Calculated properties

| crystal | space group | case | observed | theory | remark | result |
|---|---|---|---|---|---|---|
| Zr2WTiTe8 | No. 12 | - | - | r2SCAN+rVV10 | - | d_min(Zr–first shell) 2.865 angstrom; longest center-to-vertex distance in the Zr coordination polyhedron 2.890 angstrom |
| CuGa4MnSe8 | No. 160 | +4.5% biaxial strain in the (0001) plane | - | PBEsol | - | strain along the (0001) plane normal -2.961 % |
| CoSnAl2 | Cmcm | - | - | LDA | - | density of states N(E) averaged over approximately E_F ± 0.2 eV 0.448 states/eV per atom |
| VAu | P4/mmm | - | - | WC | - | density of states N(E) averaged over approximately E_F ± 0.4 eV 1.216 states/eV per atom; maximum atom-resolved spin moment 1.130 μB |
| Ce2PdPt5Al4 | No. 65 | - | - | PBEsol | - | spin polarisation near the Fermi level 51.75 %; maximum atom-resolved spin moment 0.656 μB |
| WRuNi2Ge2 | No. 99 | - | - | optPBE-vdW | - | net spin moment 0.09 μ_B/atom |
| NbMn4Mo5 | No. 123 | - | - | PET-OMat-S (machine-learned potential) | - | ΔE_f 0.11 eV per atom |
| Lu2O3 | No. 63 | - | Lu2O3 (cubic, Ia-3): band gap = 5.8 eV | HSE06 | - | calculated band-gap energy 4.11 eV |
| Mn4AlC2As | P-6m2 | spins ferromagnetic | - | rVV10 | - | density of states N(E) averaged over approximately E_F ± 0.2 eV 0.648 states/eV per atom; spin polarisation near the Fermi level -17.07 %; maximum atom-resolved spin moment 1.833 μB |
| K2CaBr4 | No. 139 | - | - | PET-OMat-S (machine-learned potential) | without LO-TO splitting | ω_max(Γ) 213 cm-1 |
| Zr3HfCN3 | No. 123 | - | - | PET-OMat-S (machine-learned potential) | - | Voigt–Reuss–Hill shear modulus 150.4 GPa; polycrystalline Young's modulus (Hill) 372.8 GPa; single-crystal elastic constant C11 495.1 GPa; single-crystal elastic constant C12 109.8 GPa; single-crystal elastic constant C13 109.0 GPa; single-crystal elastic constant C33 498.1 GPa |
| Pt | Fm-3m | -3.6% uniaxial strain along [001], other dimensions held | - | PBEsol | - | density of states N(E) averaged over approximately E_F ± 0.2 eV 1.712 states/eV per atom; mean Fermi speed 4.429 10⁵ m/s; E(ε) − E(0) 22.59 meV per atom; applied uniaxial stress (σ > 0 for tension) -14.23 GPa |
| Ni2AuCuSn4 | No. 164 | - | - | AM05 | - | calculated band-gap energy 0.00 eV |
| AuPt5 | No. 12 | at 16 GPa | - | MACE-MPA-0 (machine-learned potential) | - | volume per atom 15.1 A^3/atom |
| CsCu2P | No. 141 | - | - | AK13 | doubtful | harmonic mean of the directional hole effective masses 1.255 m0 |
| Zn2Mg2SSe3 | P3m1 | - | - | PBEsol | - | harmonic mean of the directional hole effective masses 0.373 m0 |
| Nb2VNi | No. 40 | +1.6% uniaxial strain along [010], other dimensions held | - | HSEsol+SOC | - | calculated band-gap energy 0.00 eV |
| Al6MoO12 | No. 148 | - | - | PET-OMAD-S (machine-learned potential) | - | softest optical mode frequency at q = 0 (negative if unstable) 199.9 cm-1 |
| CrC | I41/amd | on the lattice of CrB | - | PBEsol+DMFT | doubtful: a control may not isolate what it is meant to, or may not be quite as described | maximum long-time d-shell magnetic moment in the paramagnetic phase 0.400 μB; largest instantaneous d-electron local moment 1.903 μB; mass enhancement m*/m 1.369 |
| AgInSe2 | No. 166 | - | AgInSe2 (chalcopyrite, I-42d): bulk modulus = 42 GPa | LDA | - | bulk modulus B 81 GPa |
| PdAgSn6 | No. 148 | - | - | MACE-MPA-0 (machine-learned potential) | - | softest optical mode frequency at q = 0 (negative if unstable) 21.73 cm-1 |
| Au2Sn3Pb | No. 132 | - | - | PET-OMat-S (machine-learned potential) | - | bulk modulus B 54 GPa |
| Mg2Cd5S5Se2 | No. 8 | - | - | PET-OMat-S (machine-learned potential) | - | Voigt–Reuss–Hill shear modulus 17.25 GPa; polycrystalline Young's modulus (Hill) 46.45 GPa; ν (Hill average) 0.346; longitudinal wave velocity of the polycrystalline aggregate 4.181 km/s; polycrystalline transverse sound velocity 2.027 km/s; Debye temperature derived from elastic moduli 228.2 K |
| KFeF6 | R-3 | - | - | HSE06 | - | harmonic mean of the directional hole effective masses 6.306 m0; maximum atom-resolved spin moment 2.788 μB |
| TiMnRh2 | No. 123 | on the lattice of ScMnRh2 | - | PBEsol | - | net spin moment 1.19 μ_B/atom |
| PbCaZnS3 | Cmcm | - | - | HSE06 | - | calculated smallest valence-to-conduction band gap at the same k-point 2.926 eV |
| BaLaCuS2Se | No. 63 | +3% biaxial strain in the (100) plane | - | r2SCAN | - | longest center-to-vertex distance in the La coordination polyhedron 3.064 angstrom; strain along the (100) plane normal -1.266 % |
| L12 TiPt3 | Pm-3m | +1% uniaxial strain along [001] | - | LDA | doubtful | density of states N(E) averaged over approximately E_F ± 0.2 eV 0.485 states/eV per atom |
| SrRh2Ga2 | No. 70 | - | - | PET-OMat-S (machine-learned potential) | - | ΔE_f -0.68 eV per atom |
| LiYbGa | No. 187 | - | - | MACE-MPA-0 (machine-learned potential) | - | single-crystal elastic constant C44 14.43 GPa; ν (Hill average) 0.277; longitudinal wave velocity of the polycrystalline aggregate 2.945 km/s; polycrystalline transverse sound velocity 1.636 km/s; Debye temperature derived from elastic moduli 191.9 K |
| SrAuGe2 | No. 63 | +1% biaxial strain in the (001) plane | - | r2SCAN | - | unit-cell parameter a 4.634 angstrom; b 18.69 angstrom; c lattice constant 4.265 angstrom; calculated density 7.731 g cm⁻³; ⟨d_NN⟩ 2.769 angstrom; d_min(Ge–first shell) 2.527 angstrom |
| MgZn5S4Se2 | P3m1 | at 2 GPa | - | r2SCAN+D4 | - | harmonic mean of the directional hole effective masses 0.460 m0 |